Simulation summary

Na3PO4 (I-42m) / DD-r2SCANH / calculated Eg 8.57 eV
ordered LiInS₁.₅Se₀.₅ (#5) / DFT (r2SCAN) / ΔEf -1.12 eV atom⁻¹
TaN (#189), P = 6 GPa / DFT (r2SCAN) / lowest ω_opt(Γ) (< 0 if imaginary) 151.8 cm-1
Ag₃ScY₂ (#123) / DFT (r2SCAN) / calculated density 6.729 g/cm3 / mean nearest-neighbour distance 3.043 Å / a-axis lattice constant 3.554 Å / c lattice constant 10.67 Å / d_avg (Ag site to first-shell neighbours) 3.228 Å
ZnSb₂S (#160) / rVV10 / bulk modulus K 33 GPa
PdAgSrGe₂ (#119) / DFT-PBEsol / near-Fermi-level density of states (DOS, window half-width ≈ 0.2 eV) 0.468 states/eV per atom / Hill shear modulus 35.08 GPa / VRH-averaged elastic modulus E 92.31 GPa / elastic stiffness coefficient c11 138.0 GPa / elastic stiffness coefficient c12 37.43 GPa / elastic stiffness coefficient c13 68.60 GPa
ordered Hg₀.₅Zn₀.₅O (#21) / DFT-PBEsol / mean atomic volume 14.3 A^3/atom
BaO₄Br₂ (#68) / DD-RSH-CAM / calculated Eg 5.48 eV
AlNi₂AgO₄ (#121) / rVV10 / magnetization M 0.50 μB per atom
Al₂NP (#26) / DFT-PBEsol (remark: doubtful) / static k value 12.4
Mo₅Nb₃ (#5) / r2SCAN+SOC / mean atomic volume 16.4 A^3/atom
ordered AlClI₀.₅Br₁.₅ (#1) / r2SCAN+D3(BJ) / mean bond length at the I site for 2-fold coordination 2.703 Å
Pb4SO3 (Pm) / rVV10 / ΔEf -0.95 eV atom⁻¹
Au2InSn (R3m) / r2SCAN+D3(BJ)-ATM / near-Fermi-level density of states (DOS, window half-width ≈ 0.2 eV) 0.379 states/eV per atom
ZnPdRhIn (#216) / DFT-PBEsol / calculated Eg 0.00 eV
Ga3AlAs3Sb (R3m) / DFT-PBEsol / ΔEf -0.26 eV atom⁻¹